DFT results

barium dysprosium cobalt oxide BaDy2CoO5 [Immm] by r2SCAN+U shifted to the HSE06 gap (remark: 4f levels left out) => onset of direct absorption at 1 per μm 3.89 eV, calculated onset above band gap 0.70 eV, onset of direct absorption at 10 per μm 5.19 eV, direct absorption at 589 nm 0.00 per μm, efficiency of an ideal solar cell 0.5 μm thick by direct absorption 0.3 %
calcium cobalt oxide CaCo4O8 [C2/m] by r2SCAN+U => mean Bader basin volume (Ca) 13.2 Å³, mean Bader basin volume (Co) 6.9 Å³, mean Bader basin volume (O) 13.3 Å³
ZrAgAuZn [F-43m] by r2SCAN => plasma frequency 4.35 eV, rms Fermi velocity 6.18 ×10⁵ m/s, resistivity times mean free path 16.5 ×10⁻¹⁶ Ω m²
TiNbZn [Fmm2] by r2SCAN => mean field temperature 270 K, Curie Weiss temperature 266 K, magnon bandwidth 510 meV
Nb3B2As [P63/mmc] by r2SCAN => plasma frequency 3.32 eV, rms Fermi velocity 5.17 ×10⁵ m/s, resistivity times mean free path 24.0 ×10⁻¹⁶ Ω m², lowest plasma frequency 2.34 eV, highest plasma frequency 4.70 eV, resistivity times mean free path along best axis 12.9 ×10⁻¹⁶ Ω m²
rubidium tin bismuth phosphide Rb2Sn2BiP [P3m1] by r2SCAN+rVV10 => nearest neighbours (Sn–P) 2.73 Å, nearest neighbours (Sn–Bi) 2.92 Å, nearest neighbours (Rb–P) 3.39 Å, nearest neighbours (Rb–Bi) 3.67 Å
cobalt tin arsenide CoSnAs [P21/c] by r2SCAN => mean interband ε2 from 800 to 2500 nm 33
intermetallic Ba3AgIn3 [C2/m] by r2SCAN => resistivity times mean free path along worst axis 42.0 ×10⁻¹⁶ Ω m²
intermetallic EuAg4In8 [I4/mmm] by r2SCAN => elastic constant (C11) 84.8 GPa, elastic constant (C12) 55.1 GPa, elastic constant (C13) 43.1 GPa, elastic constant (C33) 87.4 GPa, elastic constant (C44) 19.1 GPa, elastic constant (C66) 20.0 GPa
Na3Ga(PO4)2 [P-1] by HSE06 => calculated least direct gap 6.24 eV, calculated band gap with spin-orbit coupling 6.21 eV
La3Rh2IrSn3 [P-62m] by r2SCAN => electrons per atom (filled shells, La 5d) 2.2, band centre from the Fermi level (filled shells, La 5d) -2.37 eV, electrons per atom (filled shells, La 4f) 0.2, band centre from the Fermi level (filled shells, La 4f) -1.64 eV, electrons per atom (filled shells, Rh 4d) 8.4, band centre from the Fermi level (filled shells, Rh 4d) -2.14 eV
intermetallic NbPt6In [P4/mmm] by r2SCAN => electrons per atom (filled shells, In 5p) 2.1, band centre from the Fermi level (filled shells, In 5p) -4.98 eV
scandium sulfide Sc2S3 [R-3c] by r2SCAN => energy above hull 37 meV/atom, cohesive energy 5.54 eV/atom, density 2.92 g/cm³; vs measured: Sc2S3 (Fddd): cohesive energy = 5.71 eV per atom (heats of formation); Sc2S3 (orthorhombic, Fddd): density = 2.91 g/cm³ (298 K)
silver cobalt fluoride AgCoF4 [Cmmm] by r2SCAN+U => distance to the next valence band of its spin 0.02 eV
Ba6Ga5 [Immm] by r2SCAN => states at the Fermi level per eV per atom of its element (Ba 5d) 0.32, states at the Fermi level per eV per atom of its element (Ga 4s) 0.016, states at the Fermi level per eV per atom of its element (Ga 4p) 0.39
Ca2AgSbSe4 [P2/m] by r2SCAN+rVV10 => mean Bader charge (Ag) 0.41 e, mean Bader charge (Ca) 1.48 e, mean Bader charge (Sb) 1.12 e, mean Bader charge (Se) -1.12 e